low-density a-InGaZnO4 model with ρ = 5.24 g·cm⁻³, O atom (bonded to 2 In and 2 Zn; 3.78 Å from the defect) at an O vacancy holding one H (charge -1; as H on metal; the missing O was bonded to 1 In and 2 Zn; nearest metals In at 1.7 Å, Zn at 1.8 Å, Zn at 1.9 Å, Zn at 2.5 Å and Zn at 3.2 Å)
functional: HSE06 on r²SCAN geometries
remark: such values missed their lab check; a learned potential made the glass; metals trap two of the electrons, and in HSE06 such forms are almost never as stable as charge +1
quadrupole coupling C_Q of ¹⁷O: 0.89 MHz

reaction Al(CH3CH(CH2)CH3)3* → Al(CH3CH(CH2)CH3)2* + CH3CH(CH2)CH3* on Al/Ni-terminated NiAl(110) precovered with 1.8 (Cp) per nm², in-plane cell area 1.64 nm²
functional: harmonic transition-state theory on r²SCAN+rVV10//rev-vdW-DF2
remark: the same calculation in rev-vdW-DF2 missed its lab check on clean surfaces' barriers; an adsorbed state may be short-lived; the saddle has no imaginary mode on a rigid slab; getting through the layer probably has a higher barrier; may be too fast, as any rise to the separated fragments isn't counted
log10 of the forward rate constant in s⁻¹ (200 °C): 5.6
log10 of the forward rate constant in s⁻¹ (300 °C): 6.5
log10 of the forward rate constant in s⁻¹ (400 °C): 7.2